First-principles data

Task: estimate the MACE-MPA-0 (machine-learned potential) result for the Gd-Au compound GdAu2 (P6/mmm, No. 191) (at 3 GPa).
Answer: shear modulus (Hill average) 24.68 GPa, Young's modulus (Hill average) 68.10 GPa, elastic constant C11 173.6 GPa, elastic constant C12 135.8 GPa, elastic constant C13 68.62 GPa and elastic constant C33 82.32 GPa

Task: estimate the MACE-MPA-0 (machine-learned potential) result for ordered Hf0.5Zr0.5O2 (I41/a, No. 88).
Answer: energy relative to the Pmmn structure -0.98 meV/atom